r2SCAN meta-GGA predicts that RbBiClF$_3$ (space group C2/m) has a m$_e$* (5° from [100]) of 0.86 mₑ, an electron effective mass along b of 1.1 mₑ and an electron effective mass at 5° from the normal to the ab plane of 1.6 mₑ. r2SCAN meta-GGA predicts that NaPt(SO$_4$)$_2$ (space group C2/m) has an electron effective mass along b of 1.9 mₑ and a m$_e$* along a of 3.6 mₑ. r2SCAN meta-GGA predicts that RhOF (space group P21) has a c-axis electron effective mass of 1.4 mₑ, an electron effective mass along b of 2.5 mₑ and an electron effective mass m* parallel to the reciprocal axis a* of 6.2 mₑ. r2SCAN meta-GGA predicts that CsAg$_2$(SeO$_3$)$_2$ (space group P-1) has an electron effective mass at 12° from the normal to the ab plane of 3.6 mₑ, a m$_n$* at 16° to the bc-plane normal of 7.6 mₑ and an effective mass of electrons at an angle of 15° to the crystallographic b axis of 19 mₑ. r2SCAN meta-GGA gives radium strontium lead oxide (RaSrPb2O6) (space group No. 26) a c-axis electron effective mass of 0.50 mₑ, a m$_e$* along a of 0.59 mₑ and an electron effective mass along b of 0.76 mₑ. r2SCAN+rVV10 gives CsSrPSe$_4$ (space group P2$_1$/m) an electron effective mass along b of 0.47 mₑ, an electron effective mass at 4° from the normal to the ab plane of 0.71 mₑ and a m$_e$* (4° from [100]) of 1.1 mₑ. r2SCAN+U+rVV10 predicts that K2TlMoCl8 (space group P2/m) has a m$_e$* at 10° from [101] of 2.3 mₑ, an electron effective mass along b of 4.1 mₑ and a m$_e$* at 3° from [10−1] of 9.7 mₑ. r2SCAN+rVV10 gives C$_{14}$H$_{11}$NO$_2$ (space group P-1) an effective mass of electrons at an angle of 19° to the crystallographic b axis of 0.98 mₑ, a m$_n$* at 6° to the bc-plane normal of 2.0 mₑ and a m$_e$* at 14° from [01−1] of 2.5 mₑ. r2SCAN meta-GGA gives Y$_2$Te$_4$O$_{11}$ (space group C2/c) an electron effective mass m$_e$* at 10° from c of 1.5 mₑ, an electron effective mass along b of 2.5 mₑ and a m$_n$* at 10° to the bc-plane normal of 4.0 mₑ. r2SCAN+U predicts that Ba3UHf2O9 (space group P-3m1) has an effective mass of conduction electrons within the a–b plane of 0.74 mₑ and a c-axis electron effective mass of 1.4 mₑ. r2SCAN+U predicts that Ag$_2$PbMnF$_8$ (space group P2/m) has an electron effective mass m$_e$* at 10° from c of 6.9 mₑ, an electron effective mass along b of 11 mₑ and a m$_n$* at 10° to the bc-plane normal of 19 mₑ. r2SCAN meta-GGA predicts that K$_2$NaPbF$_8$ (space group P2/m) has a c-axis electron effective mass of 4.5 mₑ. r2SCAN+rVV10 gives KCuRhBr$_6$ (space group C2) a m$_n$* at 21° to the bc-plane normal of 5.3 mₑ, a m$_e$* at 20° from [10−1] of 9.2 mₑ and an electron effective mass along b of 25 mₑ. r2SCAN+rVV10 gives Cs2TlBr3 (space group C2/m) a m$_e$* (9° from [100]) of 0.58 mₑ, an electron effective mass along b of 0.61 mₑ and an electron effective mass at 9° from the normal to the ab plane of 0.89 mₑ. r2SCAN+rVV10 gives K$_3$Sr$_2$NpS$_6$ (space group C2/m) a m$_e$* along a of 2.0 mₑ. r2SCAN meta-GGA gives RbClO3 (space group R3m) an effective mass of conduction electrons within the a–b plane of 1.4 mₑ and a c-axis electron effective mass of 1.2 mₑ. r2SCAN+rVV10 gives C$_{12}$H$_{12}$N$_2$Te$_2$ (space group P-1) a m$_e$* (2° from [100]) of 0.63 mₑ, an electron effective mass at 15° from the normal to the ab plane of 6.3 mₑ and an effective mass of electrons (12° from the normal to the a–c plane) of 7.3 mₑ. r2SCAN meta-GGA gives LaPuH$_5$ (space group Cc) a m$_n$* at 2° to the bc-plane normal of 2.4 mₑ, an electron effective mass m$_e$* at 2° from c of 3.0 mₑ and an electron effective mass along b of 5.2 mₑ. r2SCAN meta-GGA predicts that K$_3$ScGe$_2$O$_7$ (space group P6$_3$/mmc) has an effective mass of conduction electrons within the a–b plane of 0.60 mₑ and a c-axis electron effective mass of 0.51 mₑ. r2SCAN+U predicts that double perovskite Y$_2$CoMnO$_6$ has an electron effective mass along b of 1.9 mₑ, an effective mass of electrons along the ab-plane normal of 2.1 mₑ and a m$_e$* along a of 4.4 mₑ. r2SCAN meta-GGA gives orthorhombic ZnSb (space group Pbca) a c-axis electron effective mass of 0.15 mₑ, an electron effective mass along b of 0.15 mₑ and a m$_e$* along a of 0.18 mₑ. Experimentally, it has an electron mass of 0.15 m_e (density-of-states) and an electron mass of 0.15 m_e (300 K). r2SCAN+rVV10 gives Li$_3$CeSc$_2$Te$_6$ (space group C2/m) an electron effective mass along b of 0.58 mₑ, an electron effective mass m* parallel to the reciprocal axis a* of 0.58 mₑ and a c-axis electron effective mass of 0.73 mₑ. r2SCAN+rVV10 predicts that C7H5NdO7S (space group P-1) has an electron effective mass m$_e$* at 3° from c of 4.6 mₑ and a m$_e$* at 25° from [110] of 21 mₑ. r2SCAN+rVV10 predicts that K$_2$AtBr$_5$ (space group P-1) has a m$_n$* at 25° to the bc-plane normal of 0.30 mₑ and an electron effective mass along b of 20 mₑ.